gas-phase DEA channel GeH2(GeH3) + e⁻ → GeH2⁻ + GeH3; CCSD(T)//ωB97X-D3(BJ) (remark: not checked against measurements); thermochemical threshold energy at 0 K 0.85 eV
gas-phase dissociative electron attachment e⁻ + ZnMe(hfac) → ZnMe⁻ + hfac, hfac: hexafluoroacetylacetonato; r2SCAN-D4//ωB97X-D3(BJ) (remark: not checked against measurements); thermochemical threshold energy at 0 K 3.67 eV
the gas-phase dissociative electron attachment e⁻ + BF2Cl → BFCl + F⁻; CCSD(T)//ωB97X-D3(BJ) (remark: not checked against measurements); thermochemical threshold energy at 0 K 3.89 eV
gas-phase dissociative ionization e⁻ + GaCl2(dmp) → GaCl(dmp)⁺ + Cl + 2 e⁻, dmp: 3-dimethylaminopropyl; B2GP-PLYP-D3(BJ)//ωB97X-D3(BJ) (remark: not checked against measurements); thermochemical threshold energy at 0 K 10.17 eV
dissociative electron ionisation of an isolated Mo(CF3)Cl5 molecule into MoCl5⁺, neutral CF3 and 2 outgoing electrons; ωB97M-V//ωB97X-D3(BJ) (remark: not checked against measurements); thermochemical threshold energy at 0 K 9.74 eV
the gas-phase dissociative ionization e⁻ + MnO(OH) → MnO + OH⁺ + 2 e⁻; ωB97M-V//ωB97X-D3(BJ) (remark: not checked against measurements; spin-contaminated); thermochemical threshold energy at 0 K 16.72 eV
gas-phase dissociative electron attachment e⁻ + ReO3(OMe) → ReO2(OMe) + O⁻; CCSD(T)//ωB97X-D3(BJ) (remark: not checked against measurements; some of this molecule's thresholds have a large triples correction); thermochemical threshold energy at 0 K 4.44 eV
the gas-phase ion-pair formation e⁻ + AlH2(OMe) → AlH2⁺ + OCH3⁻ + e⁻; r2SCAN-D4//ωB97X-D3(BJ) (remark: not checked against measurements); thermochemical threshold energy at 0 K 10.54 eV